DFT results

Crystal; Symmetry; Method; Result
La3GaSi; P21/m; DFT-r2SCAN; "imaginary part of the interband dielectric function at 3 eV 12; imaginary part of the interband dielectric function at 5 eV 8.5"
NbIr6Al5; Immm; DFT-r2SCAN; "imaginary part of the interband dielectric function at 3 eV 17; imaginary part of the interband dielectric function at 5 eV 10"
Y2PdSi; Amm2; DFT-r2SCAN; "imaginary part of the interband dielectric function at 0.5 eV 32; imaginary part of the interband dielectric function at 0.75 eV 39; imaginary part of the interband dielectric function at 1 eV 32; imaginary part of the interband dielectric function at 1.25 eV 29; imaginary part of the interband dielectric function at 1.5 eV 20; imaginary part of the interband dielectric function at 2 eV 18"
LaTaAsO; P4/nmm; DFT-r2SCAN; "imaginary part of the interband dielectric function at 0.5 eV 5.5; imaginary part of the interband dielectric function at 0.75 eV 1.7; imaginary part of the interband dielectric function at 1 eV 0.96; imaginary part of the interband dielectric function at 1.25 eV 0.79; imaginary part of the interband dielectric function at 1.5 eV 1.0; imaginary part of the interband dielectric function at 2 eV 5.9"
NdOs4Sb12; Im-3; DFT-r2SCAN; "imaginary part of the interband dielectric function at 3 eV 21; imaginary part of the interband dielectric function at 5 eV 13"
Ba2SnGeN; P21/m; r2SCAN+rVV10; "imaginary part of the interband dielectric function at 0.5 eV 4.6; imaginary part of the interband dielectric function at 0.75 eV 6.6; imaginary part of the interband dielectric function at 1 eV 5.3; imaginary part of the interband dielectric function at 1.25 eV 5.1; imaginary part of the interband dielectric function at 1.5 eV 7.1; imaginary part of the interband dielectric function at 2 eV 9.2"
PdPt2Ga2; R-3m; DFT-r2SCAN; "imaginary part of the interband dielectric function at 0.5 eV 25; imaginary part of the interband dielectric function at 0.75 eV 27; imaginary part of the interband dielectric function at 1 eV 25; imaginary part of the interband dielectric function at 1.25 eV 25; imaginary part of the interband dielectric function at 1.5 eV 25; imaginary part of the interband dielectric function at 2 eV 14"
Zr2V4Si3C3; C2/c; DFT-r2SCAN; "imaginary part of the interband dielectric function at 0.5 eV 82; imaginary part of the interband dielectric function at 0.75 eV 63; imaginary part of the interband dielectric function at 1 eV 47; imaginary part of the interband dielectric function at 1.25 eV 34; imaginary part of the interband dielectric function at 1.5 eV 25; imaginary part of the interband dielectric function at 2 eV 18"